First-principles data

formula	space group	system	functional	remark	isotropic HFCC of ²⁹Si [MHz]	²⁹Si anisotropic HFCC A_aniso (A∥ = A_iso + 2A_aniso) [MHz]
diamond cubic Si	Fd-3m	interstitial Y, charge +1, spin 1, about C3v symmetry, nucleus: Si with 4 Si at 2.31 to 2.55 Å and 1 Y at 2.57 Å, 2.57 Å from the atom with the most spin, mean of 3 alike	HSE	the ground state is unsure; the isotropic part lacks core polarization	-37.8	-1.75
β-silicon nitride	P63/m, #176	carbon-carbon pair (C(Si)–C(N)), charge +2, spin 1/2, on the N site with 3 Si at a mean 1.73 Å, about Cs symmetry, nucleus: Si with 3 N at 1.73 to 1.77 Å and 1 C at 1.95 Å, 1.95 Å from the atom with the most spin	r2SCAN on HSE06 geometries	the isotropic part lacks core polarization	53.6	2.72
4H-silicon carbide	P63mc, #186	oxygen-carbon pair (O(i)–C(i)), 4H polytype, charge +1, spin 1/2, about Cs symmetry, nucleus: Si with 4 C at 1.85 to 1.89 Å, 2.46 Å from the atom with the most spin, mean of 2 alike	PBEsol on HSE06 geometries	the isotropic part lacks core polarization	-31.0	-3.75